Simulation summary

| Compound | Space group | System | Method | Remark | Result |
|---|---|---|---|---|---|
| tetragonal Fe₃CoAl₄ | P4/mmm | at 4 GPa | EAM (force field) | - | V/N 13 Å3/atom |
| tetragonal AgAlGeO₄ | I-4 | ordered I-4 structure with 100% unlike-atom pairs | PBEsol | - | V/N 14 Å3/atom |
| Ca2YTe3 | P-3m1 | - | MACE-MPA-0 (machine-learned potential) | - | V/N 31 Å3/atom |
| tetragonal Ga₄PAsSb₂ | I-42m | - | PET-OMat-S (machine-learned potential) | without LO-TO splitting | highest Γ-point phonon frequency 309 cm⁻¹ |
| cubic CoIr₃ | Pm-3m | (001) biaxial strain, ε = -1.2% | r2SCAN+rVV10 | - | density of states within about 0.2 eV of the Fermi energy 1.333 states/eV per atom; ⟨vF⟩ 4.205 10⁵ m/s; E_strained − E_unstrained 7.681 meV atom⁻¹; mean in-plane stress σ∥ (positive = tensile) -7.735 GPa |
| rhombohedral MgHg₂Zn₂Te₅ | R3m | - | PET-OMAD-S (machine-learned potential) | - | formation energy per atom -0.4 eV per atom |
| monoclinic MoTlOCl₄ | C2 | - | PBEsol+DMFT | - | largest persistent d-electron local moment in the paramagnet 0.895 Bohr magnetons; maximum equal-time d-shell moment 1.715 Bohr magnetons |
| orthorhombic La₂MnCuSi₄ | Amm2 | - | LDA | - | density of states within about 0.2 eV of the Fermi energy 0.713 states/eV per atom; spin polarisation of the electronic states near the Fermi level -39.84 %; largest atomic spin magnetic moment 1.694 Bohr magnetons |